At the r2SCAN level, ZrAuAgLi2S4 in #23 shows a formation energy from the elements of -1.08 eV atom⁻¹.
At the PET-MAD-S 1.6 (machine-learned potential) level, ZnIr2Ca2Si in #99 shows a formation energy from the elements of -0.64 eV atom⁻¹.